Computed values

| crystal | space group | theory | DD-r²SCANH E_g(min. direct) − E_g(fundamental) [eV] |
|---|---|---|---|
| Th2COF2 | R3m | DD-r2SCANH with spin-orbit coupling | 0.34 |
| tetragonal CsHgCl₃ | P4/mbm, tetragonal | DD-r2SCANH with spin-orbit coupling | 0.89 |